Calculated properties

Q: What does hybrid DFT (HSE06) give for ordered InSb$_{0.25}$As$_{0.75}$ [No. 215] (remark: doubtful: it includes the strain energy of another functional's geometry)?
A: The ΔH$_{mix}$ relative to InAs (F-43m) and InSb (F-43m) is 17.92 meV/atom.

Task: estimate the SevenNet-0+D3(BJ) (machine-learned potential) result for BiSb$_{3}$S$_{3}$Te$_{3}$ [No. 8].
Answer: compression modulus 39 GPa

Q: What does PET-OMat-S (machine-learned potential) give for an In atom occupying a Sn lattice site (InSn) (site 2 of 2) in NaBiSn$_{2}$O$_{6}$ [No. 146] (1 of 6 replaced)?
A: The energy of substitution is 1.26 eV.

Task: estimate the LDA (VWN) result for a 2D form of 3R-moly disulfide (thickness 1 layer).
Answer: effective mass of electrons 0.46 m0

Q: What does vdW-DF-cx give for a (110)-oriented surface of cubic boron antimonide (5.5 Å thick layer)?
A: The electron work function is 5.26 eV.

Q: What does SevenNet-0+D3(BJ) (machine-learned potential) give for neutral Se on the S site (SeS) (site 4 of 4) in InGaSSe [No. 156] (48 atoms per supercell, pure elements as reference)?
A: The E$_{f}$ is 0.17 eV.

Q: What does PBE+D3(BJ) give for a neutral S vacancy (Vac$_\text{S}$) (site 1 of 8) in VW$_{2}$NbS$_{8}$ [No. 156] (36 atoms per supercell, pure elements as reference)?
A: The E$_{f}$ is 3.59 eV.

Task: estimate the DFT (LDA) result for bismuth(III) oxybromide [No. 62].
Answer: m$_{h}$* (harmonic average over directions) 1.150 m0

Task: estimate the PET-OMat-S (machine-learned potential) result for a neutral Te self-interstitial (Te$_\text{i}$) in W$_{3}$MoSe$_{7}$Te [No. 156] (36 atoms per supercell, pure elements as reference) (remark: doubtful: it includes the strain energy of another functional's geometry).
Answer: E$_{f}$ 3.16 eV

Task: estimate the DFT (PBEsol) result for a (010)-oriented surface of In$_{2}$Ga$_{3}$As$_{4}$Sb [No. 8] (8.4 Å thick layer).
Answer: γ$_{surf}$ 0.56 J m-2

Task: estimate the DFT (PBEsol) result for a (11-20)-oriented surface of GaBSb$_{2}$ [No. 156] (6.0 Å thick layer).
Answer: γ$_{surf}$ 0.39 J m-2

Q: What does DFT (LDA) give for CoNiGeSi [No. 31]?
A: The calculated VBM–CBM gap is 0.00 eV.

Task: estimate the optB88-vdW result for a Cl atom occupying a N lattice site (ClN) (next to 1 Ti and 5 Zr) in HfZr$_{2}$Ti$_{2}$N$_{5}$ [No. 139] (dopant: Cl, 10%).
Answer: density of states N(E) averaged over approximately E$_{F}$ ± 0.4 eV 0.423 states/eV per atom

Q: What does GLLB-SC give for a (100)-oriented surface of BaCdSbF [No. 129] (9.3 Å thick layer)?
A: The calculated E$_{g}$ (direct) is 1.326 eV.

Task: estimate the DFT (PBEsol) result for Ta3VO8 [C222] (remark: doubtful).
Answer: volume 11.4 A^3/atom

Task: estimate the DFT (PBE) result for a (001)-oriented surface of B1 indium monophosphide (5.5 Å thick layer).
Answer: electron work function 5.03 eV
In the lab, InP (zincblende, F-43m) shows a work function of 4.65 eV (5e+15 carriers per cm³, 300 K, n-type, photoemission).